crystal	space group	case	functional	remark	result
ScSnGeSbSe₅	P3m1, No. 156	under biaxial strain of +2% in the (0001) plane, other dimensions fixed	DFT-r2SCAN	-	hole effective mass (harmonic mean over directions) 0.485 m_e
LaYO₃	P3m1, No. 156	-	PW91	doubtful	hole effective mass (harmonic mean over directions) 1.164 m_e
Ca₃BN₃	P4/mmm, No. 123	[100] axis strained by +2.25%, remaining dimensions unchanged	DFT (LDA)	doubtful	hole effective mass (harmonic mean over directions) 0.618 m_e
InAlO₃	R32, No. 155	-	SCAN	doubtful	hole effective mass (harmonic mean over directions) 1.820 m_e
Sr₂HfPbO₆	Amm2, No. 38	in the unit cell of Sr₂HfTiO₆	DFT-PBEsol	doubtful	hole effective mass (harmonic mean over directions) 0.700 m_e
TiSi₂O₆	C222, No. 21	-2.25% equibiaxial strain in (100)	DFT-PBEsol	-	hole effective mass (harmonic mean over directions) 2.100 m_e; mean biaxial stress (tension positive) -3.409 GPa
LaNbO₄	P2₁, No. 4	in the unit cell of YNbO₄	DFT-r2SCAN	doubtful	hole effective mass (harmonic mean over directions) 2.339 m_e
LuNbO₄	P4̄m2, No. 115	at a pressure of 12 GPa	DFT-PBEsol	doubtful	hole effective mass (harmonic mean over directions) 1.228 m_e
HfSnSeS₃	-	2D sheet, uniaxial strain of +0.8% in the sheet plane, transverse to the shortest primitive vector	DFT-PBE	doubtful: the gap is so narrow that the bands may be inverted	hole effective mass (harmonic mean over directions) 0.375 m_e
HfZrGe2O8	C2/m	+1.5% uniaxial strain along [010]	DFT-PBE	-	hole effective mass (harmonic mean over directions) 1.747 m_e; ΔE vs. the undeformed cell 2.396 meV/atom; σ (uniaxial, tension positive) 4.620 GPa
Li2CaSiO4	P3121	+2.4% uniaxial strain along [0001]	DFT-PBEsol	doubtful	hole effective mass (harmonic mean over directions) 4.874 m_e
YTaO4	I-4m2	-	DFT-PBE	-	hole effective mass (harmonic mean over directions) 2.881 m_e
Ta₂O₅	Cmmm, No. 65	-1% equibiaxial strain in (001)	mBJ	doubtful	hole effective mass (harmonic mean over directions) 2.886 m_e
CdZn3O4	Amm2	+1% biaxial strain in the (001) plane, other dimensions held	DFT-PBE	doubtful: the gap is so narrow that the bands may be inverted	hole effective mass (harmonic mean over directions) 0.168 m_e
ScNbO₄	Cmc2₁, No. 36	-	DFT-r2SCAN	doubtful	hole effective mass (harmonic mean over directions) 1.673 m_e
ScBi₂FeO₆	R3, No. 146	-	DFT-PBE	doubtful	hole effective mass (harmonic mean over directions) 3.046 m_e
Sc₃GaO₆	R3, No. 146	-1.5% equibiaxial strain in (112̄0)	DFT-PBEsol	doubtful	hole effective mass (harmonic mean over directions) 1.325 m_e
Ba₂ZrTiO₆	Amm2, No. 38	+1% equibiaxial strain in (001)	DFT-PBEsol	-	hole effective mass (harmonic mean over directions) 1.242 m_e; ΔE vs. the undeformed cell 2.468 meV/atom; mean biaxial stress (tension positive) 3.020 GPa
La2YLuO6	P3m1	-0.5% uniaxial strain along [0001]	DFT-PBE	doubtful	hole effective mass (harmonic mean over directions) 1.221 m_e
CdZnSc₄O₈	F4̄3m, No. 216	-	DFT-PBE	doubtful	hole effective mass (harmonic mean over directions) 0.938 m_e
Al₅PAs₄	R3m, No. 160	-	revTPSS	-	hole effective mass (harmonic mean over directions) 0.298 m_e
BaCaHf₂O₆	P4/mmm, No. 123	-	DFT-PBE	doubtful	hole effective mass (harmonic mean over directions) 1.261 m_e
AlB₃P₄	P4̄3m, No. 215	-	PW91	-	hole effective mass (harmonic mean over directions) 0.301 m_e
Sc₂AlN₃	Immm, No. 71	+0.5% equibiaxial strain in (001)	optB88-vdW	-	hole effective mass (harmonic mean over directions) 0.417 m_e
SrAl₂ZrO₆	I4̄2m, No. 121	-	mBJ	-	hole effective mass (harmonic mean over directions) 1.196 m_e
Al₃As₂Sb	P3m1, No. 156	-	DFT-r2SCAN	-	hole effective mass (harmonic mean over directions) 0.299 m_e
WTe₂	-	2D sheet, +0.75% in-plane biaxial strain	DFT-PBE	-	hole effective mass (harmonic mean over directions) 0.398 m_e; ΔE vs. the undeformed cell 0.849 meV/atom; mean in-plane 2D stress (positive = tensile) 0.760 N/m
PaOBr₃	C2/m, No. 12	[100], [010] shear strain component = +3.6%	rVV10	-	hole effective mass (harmonic mean over directions) 1.985 m_e; ΔE vs. the undeformed cell 0.656 meV/atom; shearing stress (τ) 0.196 GPa
CaCN2	R-3m	+4.5% shear strain between [0001] and [1-100]	DFT (LDA)	-	hole effective mass (harmonic mean over directions) 0.759 m_e; ΔE vs. the undeformed cell 0.001 meV/atom; shearing stress (τ) 0.025 GPa
AgBiSeTe	R3m	-	DFT-PBEsol	-	hole effective mass (harmonic mean over directions) 0.247 m_e
B₃NP₂	P3m1, No. 156	-	GFN1-xTB (tight binding)	-	hole effective mass (harmonic mean over directions) 0.368 m_e; Hill shear modulus 141.8 GPa; Hill-averaged Young's modulus 348.4 GPa; single-crystal elastic constant C11 392.5 GPa; single-crystal elastic constant C12 127.8 GPa
cristobalite-type BPO4	I-4	-1% uniaxial strain along [110]	DFT-PBE	doubtful	hole effective mass (harmonic mean over directions) 3.844 m_e